Simulation summary

RPBE//rev-vdW-DF2 gives H2* → 2 H* on Mo(111) (remark: not checked against measurements) a ΔrE for separately adsorbed species of -0.90 eV. RPBE//r2SCAN+rVV10 predicts that the etch step *RuOF2 + *F → RuOF3(g) (the Ru is an adatom, and takes F from the terrace) on Ru(0001) with 1.0×10¹⁴ cm⁻² F adsorbed on the terrace (cell area 1.01 nm²) (remark: not checked against measurements; the open-shell product is less sure) has an E_rxn to the isolated products of 3.17 eV, an energy of the desorbed gaseous product relative to its adsorbed state of 2.63 eV and a desorption energy of the gaseous product from its lowest adsorbed form found of 3.04 eV. r2SCAN+rVV10 predicts that the reaction O-H* + MoOCl4 → O-MoOCl3* + HCl at a full inhibitor layer of acetic acid (bound by AcOH + OH* → C2H3O2* + H2O; 3.4 per nm²) on amorphous SiO2 with 4.1 OH per nm² (1.45 nm² cell) (remark: not checked against measurements; one patch of a glass that a learned potential made; the slab has a lower form) has a reaction energy from the separated reactants to the adsorbed products of 0.15 eV. rev-vdW-DF2 gives CF3C(O)O* → CF3CO* + O* on Ir(111) (remark: not checked against measurements) a ΔrE for separately adsorbed species of 0.32 eV. rev-vdW-DF2 gives the reaction Ti(CH3CH(CH3)O)* + H* → Ti* + CH3CH(CH3)OH* on Si-terminated C49-TiSi2(021) (axes a < c < b) (remark: this method puts whole depositions too far uphill) a ΔrE for separately adsorbed species of 1.91 eV.